DFT results

At the LDA level, I substituting for Te (site 3 of 5) in Hf3Zr2S5Te5 (space group P3m1) (6.67% I) shows a N(E) within ~0.4 eV of EF of 0.287 states/eV per atom.
At the PET-OMat-S (machine-learned potential) level, neutral C on the N site in Nb3CN2 (space group No. 187) (24 atoms per supercell, pure elements as reference) shows an E_form of 1.92 eV.